First-principles data

| Crystal | Space group | Theory | Result |
|---|---|---|---|
| ZrTi2Co3 | P4/mmm | r2SCAN + spin-orbit coupling | Zr orbital moment for magnetization along the c axis -0.006 μ_B; Ti orbital moment for magnetization along the c axis -0.011 μ_B; orbital moment μL of Zr for spins parallel to the a axis -0.005 μ_B; orbital moment μL of Ti for spins parallel to the a axis -0.014 μ_B |
| Sr6Pd3Pt | P2_1/m | DFT-r2SCAN | EFG Vzz (Pt) -16.4 ×10²¹ V/m²; platinum electric field gradient (EFG) asymmetry parameter 0.33 |